Simulation summary

Task: estimate the PBEsol result for N_i at the Σ3 (112)[1-10] STGB in CsCl-type RuAl (Γ = 1/0.87 atoms/nm²) (remark: not checked against measurements).
Answer: E_seg at the most stable site, relative to a bulk RuAl interstitial site (negative = bound) -1.06 eV